Simulation summary

A zinc-on-gallium substitution neighboring a zirconium-on-gallium substitution (ZnGa–ZrGa) in β-gallium oxide (C2/m) (charge state 0, at the Ga site coordinated by 6 O at 1.94–2.07 Å) was studied in DFT-r2SCAN (remark: such values missed their lab check), where its O 1s binding energy shift relative to defect-free bulk in the initial-state approximation (single atom 3.3 Å from the defect centre) equals -0.48 eV, its O 1s binding energy shift from the defect-free crystal in the initial-state approximation, for one atom 3.4 Å from the defect centre (lower value of 2 site types at this distance) equals -0.36 eV, its initial-state ΔE_B(O 1s) w.r.t. perfect crystal (one atom at r = 3.4 Å from defect center, higher-valued of 2 site types at this r) equals 0.26 eV, its O 1s binding energy shift relative to defect-free bulk in the initial-state approximation (single atom 3.5 Å from the defect centre) equals 0.02 eV and its O 1s binding energy shift relative to defect-free bulk in the initial-state approximation (single atom 3.7 Å from the defect centre) equals 0.22 eV.
Within DFT-r2SCAN, a sulfur-on-oxygen substitution neighboring copper at an interstitial site (S_O–Cu_i) in monoclinic hafnium oxide (P2_1/c) (charge state -1, at the O site coordinated by 3 Hf at 2.04–2.14 Å) (remark: such values missed their lab check) is found to have an initial-state ΔE_B(O 1s) w.r.t. perfect crystal (one atom at r = 3.2 Å from defect center, higher-valued of 2 site types at this r) of -0.25 eV, an O 1s binding energy shift relative to defect-free bulk in the initial-state approximation (single atom 3.3 Å from the defect centre) of -0.24 eV, an O 1s binding energy shift relative to defect-free bulk in the initial-state approximation (single atom 3.6 Å from the defect centre) of -0.09 eV and an O 1s binding energy shift relative to defect-free bulk in the initial-state approximation (single atom 5.2 Å from the defect centre) of -0.33 eV.
A silicon-on-lanthanum substitution neighboring a zirconium-on-lanthanum substitution (SiLa–ZrLa) in A-lanthanum oxide (q = +2) was studied in DFT-r2SCAN (remark: such values missed their lab check), where its O 1s binding energy shift relative to defect-free bulk in the initial-state approximation (single atom 0.9 Å from the defect centre) equals 0.94 eV, its O 1s binding energy shift relative to defect-free bulk in the initial-state approximation (single atom 2.1 Å from the defect centre) equals 0.46 eV, its initial-state O 1s core-level binding-energy shift relative to the perfect crystal, averaged over 2 atoms 2.6 Å from the defect center equals 0.44 eV, its initial-state ΔE_B(O 1s) w.r.t. perfect crystal (avg. of 2 atoms at r = 2.9 Å from defect center, lower-valued of 2 site types at this r) equals 0.49 eV, its oxygen 1s initial-state chemical shift in binding energy, referenced to the perfect lattice and averaged over the 2 atoms in the higher-valued of 2 distinct sets lying 2.9 Å from the centre of the defect equals 0.72 eV and its O 1s binding energy shift relative to defect-free bulk in the initial-state approximation (single atom 3.8 Å from the defect centre) equals 0.73 eV.
F on O's site next to N on O's site in ZrSiO4 (I41/amd) (charge 0) was studied in DFT-r2SCAN (remark: such values missed their lab check), where its initial-state O 1s core-level binding-energy shift relative to the perfect crystal, averaged over 2 atoms 3.9 Å from the defect center equals -0.11 eV, its O 1s binding energy shift relative to defect-free bulk in the initial-state approximation (single atom 4.1 Å from the defect centre) equals -0.11 eV, its O 1s binding energy shift relative to defect-free bulk in the initial-state approximation (single atom 5.1 Å from the defect centre) equals 0.13 eV, its O 1s binding energy shift relative to defect-free bulk in the initial-state approximation (single atom 5.4 Å from the defect centre) equals 0.32 eV and its O 1s binding energy shift relative to defect-free bulk in the initial-state approximation (single atom 5.5 Å from the defect centre) equals -0.25 eV.